{"compound": "MnFeB2", "space_group": "No. 38", "system": "neutral manganese antisite on the iron site, 24-atom cell, from the pure elements", "method": "HSE", "remark": "doubtful: it includes the strain energy of another functional's geometry", "energy of formation [eV]": 0.30}
{"compound": "Cr4AlTe8", "space_group": "No. 216", "system": "neutral tellurium vacancy (3-fold site), 26-atom cell", "method": "r²SCAN", "electronic density of states near the Fermi level (within about 0.4 eV) [states/eV per atom]": 0.264, "spin polarization ratio near the Fermi energy [%]": 60.83, "net spin magnetization integrated over the cell [μ_B]": 24.03, "largest on-site spin moment [μ_B]": 3.494}
{"compound": "NiAl3", "space_group": "No. 47", "method": "r²SCAN", "electronic density of states near the Fermi level (within about 0.4 eV) [states/eV per atom]": 0.358}
{"compound": "Ti4IrCo", "space_group": "No. 123", "system": "magnesium substitutional on titanium (next to 4 Co, 1 Ir and 9 Ti), 1 in 16", "method": "GGA-PBEsol", "electronic density of states near the Fermi level (within about 0.4 eV) [states/eV per atom]": 0.940, "spin polarization ratio near the Fermi energy [%]": -0.17, "net spin magnetization integrated over the cell [μ_B]": 0.424, "largest on-site spin moment [μ_B]": 0.152}
{"compound": "Zr2VSi2 (1 0 0) surface", "space_group": "No. 127", "system": "6.6 Å film", "method": "SOGGA", "remark": "doubtful: it includes the strain energy of another functional's geometry", "surface energy [J/m2]": 2.75}
{"compound": "TaNbW6", "space_group": "Imm2", "system": "(010) surface, 6.7 Å film", "method": "HSE", "vacuum work function [eV]": 4.92}
{"compound": "RbK2SnSb3", "space_group": "Cm", "system": "(010) surface, 4.3 Å film", "method": "HSE", "calculated minimum direct band gap [eV]": 0.659}
{"compound": "CrN2 (11-20) surface", "space_group": "No. 187", "system": "9.4 Å film", "method": "TM", "remark": "doubtful", "vacuum work function [eV]": 3.34}
{"compound": "ScRhPtSn", "space_group": "I-4m2", "system": "Co substituting for Rh, 1 in 8", "method": "r²SCAN", "electronic density of states near the Fermi level (within about 0.4 eV) [states/eV per atom]": 0.440, "spin polarization ratio near the Fermi energy [%]": 4.56, "net spin magnetization integrated over the cell [μ_B]": 1.773, "largest on-site spin moment [μ_B]": 1.659}
{"compound": "MgInAl", "space_group": "No. 129", "method": "OFR2", "electronic density of states near the Fermi level (within about 0.2 eV) [states/eV per atom]": 0.475}
{"compound": "MnAl2 (0 1 0) surface", "space_group": "No. 70", "system": "3.9 Å film", "method": "GGA-PBEsol", "total magnetic moment per atom [μB per atom]": 0.92}
{"compound": "wurtzite-stannite Cu2ZnGeS4", "system": "iridium substitutional on zinc, 1 in 4", "method": "r²SCAN", "net spin magnetization integrated over the cell [μ_B]": 1, "largest on-site spin moment [μ_B]": 0.459}
{"compound": "TaNi3", "space_group": "No. 223", "system": "iron substitutional on nickel, 1 in 24", "method": "r²SCAN", "a [Å]": 4.618, "⟨d_NN⟩ (dopant site, 14-fold coordination) [Å]": 2.679, "change in cell volume per atom [%]": 0.538}
{"compound": "AgInBi", "space_group": "No. 216", "system": "neutral silver antisite on the indium site, 24-atom cell", "method": "GGA-PBEsol", "remark": "doubtful", "electronic density of states near the Fermi level (within about 0.4 eV) [states/eV per atom]": 0.496}
{"compound": "CsMg4Bi3", "space_group": "P4/mmm", "system": "Zn substituting for Mg, 1 in 16", "method": "PET-MAD-S 1.6 (machine-learned potential)", "energy of substitution [eV]": 0.83}
{"compound": "YbIr2", "space_group": "No. 227", "system": "neutral ytterbium vacancy, 24-atom cell, Yb-rich", "method": "MACE-MPA-0 (machine-learned potential)", "energy of formation [eV]": 3.81}